With DFT-PBEsol, we obtain for Cs1 O9 W3 (space group P6/mmm) ([0001] axis strained uniaxially by +0.5%) a strain averaged over the two transverse directions of -0.040 %.
Calculations on Mo3 Se8 W1 (space group P-6m2) ([1-100] axis strained uniaxially by +0.5%) with PBE+D3(BJ) yield a strain averaged over the two transverse directions of -0.090 %.
With DFT-r2SCAN, we obtain for Ba3BPO7 (space group P63mc) (-1.5% uniaxial strain along [0001]) a strain averaged over the two transverse directions of 0.342 %.
Calculations on Al2 In1 O6 Sc1 (space group P-3m1) ([11-20] axis strained uniaxially by -1%) with DFT-PBEsol yield a strain averaged over the two transverse directions of 0.321 %.
Calculations on Al1 C1 Nb1 Ti1 (space group P-6m2) ([0001] axis strained uniaxially by +1%) with DFT-PBEsol yield a strain averaged over the two transverse directions of -0.214 %.
With PBE+D3(BJ), we obtain for Ga1 In3 Se4 (space group P3m1) ([1-100] axis strained uniaxially by -2.4%) a strain averaged over the two transverse directions of 0.601 %.
With DFT-PBEsol, we obtain for smithsonite (ZnCO3) (space group R-3c) (+1.5% uniaxial strain along [1-100]) a strain averaged over the two transverse directions of -0.500 %.
With DFT-PBE, we obtain for tin antimonide (space group P4/mmm) ([110] axis strained uniaxially by +1.5%) a strain averaged over the two transverse directions of -0.693 %.